## threefold-coordinated Ga atom with one dangling bond and three N neighbours, near the interface between HfO2 and GaN(0001), 0.7 Å into the GaN from interface 1, the Ga face, (0001), of GaN against HfO2, total charge 0, reaction: Ga• + NH3 → Ga-NH2 + H
HSE06 hybrid DFT results
remark: one path at one site in one model; the released atom ends up bonded, not free; an end point may not be fully relaxed; may include a change elsewhere in the stack; the products have a lower arrangement; the end differs between HSE06 and r2SCAN; not checked against measurements
energy of the final state with respect to the neutral dangling bond plus free NH3: 0.07 eV

## BH2N(C(CH3)(NCH3))(CH3) surface species on iridium (111)
detailed balance with unit sticking on optB88-vdW//rev-vdW-DF2 results
remark: the same calculation in rev-vdW-DF2 missed its lab check on binding energies; a bond is so stretched that an adsorbate may be little more than its pieces; a lower, chelated state may have been missed; some starts fell apart, so it may be short-lived
log10 k_des (s⁻¹) at 400 °C: 0.1

## vanadium aluminum carbide (V2AlC) (space group P63/mmc), Cl_i diffusion, in the fastest direction, within the (001) plane, under 1 bar each of HCl and H2, as if the solution stayed dilute and no compound formed
r2SCAN+rVV10 + harmonic transition-state theory on rescaled r2SCAN geometries and vibrations results
remark: not checked against measurements; one saddle of the network is mostly a move of host atoms, with an assumed prefactor
common logarithm of the permeability coefficient in atoms per metre per second at 100 °C: -63.5
common logarithm of the permeability coefficient in atoms per metre per second at 400 °C: -27.7
common logarithm of the permeability coefficient in atoms per metre per second at 800 °C: -11.0

## first-order saddle point on the gas-phase protolysis pathway from SiCl(CH3)2(NH2) + NH3 to SiCl(CH3)(NH2)2 + CH4, singlet path
ωB97X-D3(BJ) results
length of the developing hydrogen–carbon bond: 1.49 Å
Mayer bond order of the forming H-C bond: 0.38

## AlSb (space group F-43m), in shear on (111) along [1-10], other stresses relaxed
HSE06 on r2SCAN geometries results
remark: the same calculation in r2SCAN missed its lab check; a rough estimate, from a coarse k-mesh
theoretical shear strength estimated at the r2SCAN peak-stress strain: 5.44 GPa

## the reactant complex of the gas-phase oxidative addition Ru(CH2CHCH2)2 + HCl → RuH(CH2CHCH2)2Cl, singlet
ωB97M-V//ωB97X-D3(BJ) results
remark: not checked against measurements
enthalpy change from the free reactants at 298 K: -40.2 kJ mol⁻¹

## wurtzite GaN (space group P63mc), Ge on Ga's site next to Mn on Ga's site, in its lowest form at each charge
DD-r2SCAN results
remark: not checked against measurements
defect relaxation volume for q = 0: 3.0 Å^3
strain derivative of the formation energy in charge state 0 under tensile biaxial strain in the (001) plane: -69 meV/%
lowest slope of formation energy vs. tensile strain among defect orientations, uniaxial stress along [100], charge 0: -31 meV/%
dE_f/dε for uniaxial stress ∥ [100] (ε > 0 in tension, q = 0, max. over orientations): -19 meV/%

## Al4Sb3As (space group P-43m), interstitial Mg, an ordered alloy, in the growth that favours it most, with chemical potentials relative to the elements of -0.5 eV for Mg
r2SCAN+rVV10 with HSE06 band edges results
remark: a lower state may be missing; not checked against measurements
formation energy at the VBM for charge state +2: -0.28 eV
formation energy at the VBM for charge state +1: 0.68 eV
ΔH_f (E_F = E_VBM + E_g/2): 1.15 eV

## ligand redistribution BCl2CH3(g) + Al(CH3)3(g) → BCl(CH3)2(g) + Al(CH3)2Cl(g)
PW6B95-D3(BJ)//ωB97X-D3(BJ) results
remark: not checked against measurements
enthalpy barrier at 298 K with respect to the free reactants on the singlet potential energy surface: -11.7 kJ mol⁻¹

## a free-standing (001) film of 6 cation layers cut from tetragonal (P42/nmc) Hf0.5Zr0.5O2, indexed on a 3.6 × 3.6 × 5.2 Å cell, Hf and Zr in alternate planes, at -1.5% biaxial strain, bare
r2SCAN on r2SCAN+rVV10 geometries results
remark: not checked against measurements; it may have no barrier to the lower form; only metastable
surface energy per unit area (mean of both faces, relative to the equally strained crystal): 1.4 J m-2
total energy referenced to the zero-strain bulk monoclinic phase (space group P21/c): 510.2 meV per cation
absolute vacuum-level difference between the two surfaces: 0.00 eV

## interstitial H near the interface of SiO2 on Si0.75Ge0.25(001) strained to Si, 0.6 Å into the amorphous SiO2 from interface 1, bonded to 1 Si at charge +1, bonded to 1 Si at charge -1
r2SCAN meta-GGA results
remark: one site in one model; includes a wider rearrangement of the stack; its rebonding leaves an atom further out short of a bond; the same calculation in HSE06 missed its lab check
effective correlation energy U_eff at charge state 0: 0.45 eV

## N vacancy with added Cl near the interface of Si3N4 on the polar faces of Al0.25Ga0.75N, 1.2 Å into the amorphous Si3N4 from interface 1, the metal face, (0001), of Al0.25Ga0.75N against Si3N4
TASK results
remark: one site in one model; includes a wider rearrangement of the stack; the same calculation in HSE06 missed its lab check
+2/0 trap level above the Al0.25Ga0.75N valence band edge: 2.90 eV

## HfSiO4 (space group I41/amd), Si on Hf's site next to Ti on Hf's site, charge +1, spin 1/2, about C1 symmetry, nucleus: Si with 5 O at 1.72 to 1.85 Å and 1 Si at 2.53 Å, part of the defect, 3.05 Å from the atom with the most spin
DD-PBE0 on HSE06 geometries results
remark: the isotropic part lacks core polarization
isotropic ²⁹Si hyperfine parameter A_iso: 1.75 MHz
silicon-29 dipolar hyperfine coupling constant (A∥ − A_iso)/2: -0.43 MHz

## cubic SrTiO3 (space group Pm-3m), Y on Ti's site
r2SCAN meta-GGA results
shortest Y–O bond length, q = +1: 2.12 Å
off-center displacement of Y (charge state +1): 0.15 Å

## periodic (111) heterostructure of alternating SrTiO3 and BaZrO3 perovskite layers, 1 and 1 cation planes in turn, stress-free, space group I-4
HSE06 on r2SCAN+rVV10 geometries results
remark: not checked against measurements; its symmetry isn't settled
calculated energy gap: 4.0 eV

## amorphous mixed oxide of indium, gallium and zinc in the atomic proportions 3:2:1, O atom (bonded to 2 In and 1 Ga; 2.85 Å from the defect) at interstitial H (charge +1; as a hydroxyl; nearest metals Ga at 2.5 Å, In at 2.6 Å, In at 2.7 Å, In at 2.8 Å and In at 2.8 Å)
r2SCAN meta-GGA results
remark: such values missed their lab check; a learned potential made the glass
oxygen-17 quadrupolar coupling C_Q: -2.72 MHz
asymmetry parameter η of the electric field gradient tensor: 0.70